vacant N site close to the coherent, pseudomorphic Al₀.₅Ga₀.₅N/GaN(0001) interface, 3.5 Å into the Al0.5Ga0.5N from interface 1, the Ga face, (0001), of GaN against Al0.5Ga0.5N, at a site bonded to 2 Al + 2 Ga
functional: DFT (r2SCAN)
remark: one site in one model; shallow levels aren't counted
charge state with minimum formation energy at the GaN VBM: 3 e
stable charge state at the CBM of GaN: 1 e

interstitial H near the Al₂SiO₅/GaN(0001) interface, 1.8 Å into the amorphous Al2SiO5 from interface 1, the Ga face, (0001), of GaN against Al2SiO5, bonded to 1 O at charge +1, bonded to 1 Si at charge -1
functional: TASK
remark: one site in one model; shallow levels aren't counted; includes a wider rearrangement of the stack; its depth differs with its charge
charge state with minimum formation energy at the GaN VBM: 1 e
stable charge state at the CBM of GaN: -1 e